Task: estimate the PBEsol ΔSCF on r2SCAN+rVV10 geometries result for a C atom (in C6H15HfO3; bonded to 3 H and C; one of 3 alike) of the adsorbed product of the step O-H* + Hf(OEt)4 → O-Hf(OEt)3* + EtOH on low-cristobalite SiO₂ (101) facet terminated by single silanols at 4.9/nm² (adsorbate coverage of 0.61 per nm²) (remark: its lab check passed, but had no case like this; the product may have lower forms).
Answer: core-level C 1s binding energy (from the vacuum level of the adsorbate-free surface, calibrated to one measured line) 289.99 eV

Task: estimate the r2SCAN ΔSCF on r2SCAN+rVV10 geometries result for a C atom (bonded to 2 H and 2 C; one of 2 alike) of intact adsorbed BuNH2 on (2×2)-O/Ru(0001) (0.25 ML, hcp hollow) (adsorbate coverage of 0.99 per nm²) (remark: its lab check passed, but had no case like this; the hole is probably overscreened in this small cell).
Answer: core-level C 1s binding energy (from the Fermi level, calibrated to one measured line) 284.86 eV